Simulation summary

crystal, space group, theory, formation energy [eV per atom]
Cu2In2Se3S, C2, DFT-r2SCAN, -0.6